Calculations on the removal of one surface atom as AlCl3(g) on Cl/Al(100) with 12.6 Cl atoms nm⁻² adsorbed on the originally clean surface (cell area 1.27 nm²) with rev-vdW-DF2//r²SCAN+rVV10 (remark: not checked against measurements; a rebuilt layer, which a real surface needn't reach; an upper bound) yield an energy cost of removal at the easiest site found, with any ligands abstracted from the surface of 1.08 eV. Calculations on the removal of one surface atom as NH3(g) on GaN(0001) surface precovered with 3/4 ML OH and 1/4 ML H₂O atop Ga, with 7.6 HF per nm² then adsorbed (cell area 1.05 nm²) with RPBE//r²SCAN+rVV10 (remark: not checked against measurements; a rebuilt layer, which a real surface needn't reach; an upper bound; the polar slab has an unscreened field; the starting surface has a lower form) yield an energy cost of removal at the easiest site found, with any ligands abstracted from the surface of -0.45 eV.